monoclinic ScB3O6 (C2) / PBE (remark: without LO-TO splitting) / highest Γ-point phonon frequency: 1482 cm-1
tetragonal ordered Sn0.5Ge0.25Si0.25 (P-4m2) / LDA (remark: without LO-TO splitting) / highest Γ-point phonon frequency: 349 cm-1
tetragonal SrAl2ZrO6 (P4/mmm) / MACE-MPA-0 (machine-learned potential) (remark: without LO-TO splitting) / highest Γ-point phonon frequency: 820 cm-1
niobium iron antimonide half-Heusler / rVV10 (remark: without LO-TO splitting) / highest Γ-point phonon frequency: 253 cm-1